With DFT-HSE06, we obtain for MoCoSi [P4/nmm] a minimum optical phonon frequency ω_min at the Γ point (imaginary modes negative) of 159.3 1/cm. Calculations on Pt5Si3 [Pbam] with PET-OMAD-S (machine-learned potential) yield a V/N of 15 Å^3/atom. Calculations on ZrSnPtSe6 [P3m1] (+2% isotropic strain within the (0001) plane) with r²SCAN+D3(BJ) yield a calculated energy band gap of 0.2 eV. Calculations on Pt6Cu2Zn [Fmmm] with HSE12s yield a calculated energy band gap of 0.0 eV. Calculations on Pb2ScBiO6 [R-3] with DFT-PBEsol yield a calculated energy band gap of 1.3 eV. With MS-B86bl, we obtain for Co3PtAl4 [Im-3m] a net magnetization of 0.2 μB/atom. Calculations on GdCdAsO [P4/nmm] (-1.6% biaxial strain in the (001) plane) with DFT-PBEsol yield a unit-cell parameter a of 4.015 Å, a lattice parameter c of 9.106 Å, a ρ_calc of 8.160 g/cc, an avg. NN distance r_NN of 2.513 Å, a smallest first-neighbour distance of gadolinium of 2.286 Å and a first-shell Gd bond distance (max.) of 2.286 Å. With DFT-r2SCAN, we obtain for Ni3Pd3Ga2 [Pmmm] a V/N of 13 Å^3/atom.